formula & space group & case & functional & surface energy [J/m²] & experiment \\
\hline
MgO & P6$_3$mc & (10$\bar{1}$0) surface plane, d$_{slab}$ = 11.3 Å & hybrid DFT (HSE06) & 1.57 & MgO (Fm-3m): mean surface energy = 1 J/m² (298 K, in vacuum or inert gas) \\